Calculated properties

The neutral point defect Ti_i in TiTe (space group P4/nmm, no. 129) (32-atom cell, Te-rich) was studied in DFT (LDA) (remark: doubtful: it includes the strain energy of another functional's geometry), where its formation energy equals 3.07 eV. a La6In2Al(10-10) slab (space group P-62m, no. 189) (7.3 Å film) was studied in mBEEF, where its density of states within about 0.2 eV of the Fermi level equals 1.442 states/eV per atom.